Simulation summary

Compound, Symmetry, System, Method, Calculated band gap [eV], observed
La3LuO6, P3m1, +2.4% axial strain in the [0001] direction, r2SCAN meta-GGA, 4.2, -
In6AsP2Sb3, C2/m, -, r²SCAN+SOC, 0.0, -
CsNaMg2As2, P4mm, -, r2SCAN meta-GGA, 1.2, -
LiNbO2, P63/mmc, -, HSE06 hybrid DFT, 2.5, -
TiMoGe4, C2/m, -, GAM, 0.0, -
Mo3W5, C2, with the lattice vectors of Nb3W5, WC, 0.0, -
NaIrSeS, Cm, -, HISS+SOC, 2.6, -
CaTiO3, R3c, -, DFT (PBEsol), 2.8, CaTiO3 (Pnma): band gap 3.5 eV (approximate value)